Simulation summary

compound  case  method  remark  solute segregation energy, referenced to a substitutional site in bulk Cu (negative values favour segregation) [eV]
Zn at the Σ11 (332)[11̄0] symmetric tilt grain boundary of fcc Cu  replacing Cu at the most open boundary site, coverage of one solute atom per 1.20 nm²  r²SCAN  this method missed its lab check  -0.13